compound  space group  case  functional  wavenumber of the lowest-lying optical phonon at the Brillouin zone centre (negative if imaginary) [cm-1]
rock-salt LaSb  Fm$\bar{3}$m  under biaxial strain of +1.5% in the (001) plane, other dimensions fixed  r2SCAN meta-GGA  104.4
hexagonal close-packed Ti  -  (0001) biaxial strain, ε = -1.6%  r2SCAN meta-GGA  143.4